Computed values

PbTiO3 (space group Pbcm) was studied in r2SCAN, where its density ρ equals 5.93 g/cm^3, its ΔE vs. competing phases equals 54 meV atom⁻¹ and its cohesive energy equals 5.70 eV per atom. In the lab, PbTiO3 (P4mm) shows a density of 7.9 g/cm³ (single crystal). Bi2Fe2O7 (space group No. 46) was studied in r2SCAN, where its heat of formation equals -1.3 eV per atom. Within r2SCAN, Mn3MoN4 (space group No. 12) is found to have a heat of formation of -0.6 eV per atom. The (100) surface of Cs2Te (space group I-42d) was studied in r²SCAN+rVV10, where its ionization potential equals 3.0 eV. Experiment gives Cs2Te (Pnma) an ionisation energy of 3.5 eV (photoemission threshold). Within r2SCAN, Sc2MoO5 (space group Pnnm) is found to have a volume per atom of 13 Å³/atom. La2AgTiO6 (space group No. 14) was studied in HSE06, where its heat of formation equals -2.7 eV per atom. Within PBEsol+DMFT at 600 K with a fixed double counting, MgTi2Se4 (space group No. 227) (double counting: fixed, bands: pbesol, kelvin: 600) is found to have a magnetic-ion contribution to the states at the poorer edge of the DMFT gap (0 if there is no gap or a wide band sets it) of 0.00 %. HfAuGeAs (space group No. 129) was studied in r2SCAN, where its volume per atom equals 18 Å³/atom.